Computed values

At the PET-OMAD-S+D3(BJ) (machine-learned potential) level, a neutral In antisite on the Ga site (site 2 of 3) in In3Ga3Se5Te (P3m1) (vs. pure elements, 48 atoms/cell) shows an E_form of 0.13 eV.